DFT results

1. GeS3SeSn (Ima2), +1.5% equibiaxial strain in (001): r2SCAN+D3(BJ) theoretical smallest valence-to-conduction band gap at the same k-point 0.405 eV
2. AlCu2InSe4 (P-3m1): HSE theoretical smallest valence-to-conduction band gap at the same k-point 1.678 eV
3. ordered Ge2.5Si0.5N4 (I-4), -1% equibiaxial strain in (001): LAK theoretical smallest valence-to-conduction band gap at the same k-point 3.462 eV
4. 6H-CSi, input structure: variant 2 in space group P63mc: GGA-PBE theoretical smallest valence-to-conduction band gap at the same k-point 3.130 eV; vs measured: CSi (3C, F-43m): smallest direct gap = 6.0 eV (298 K)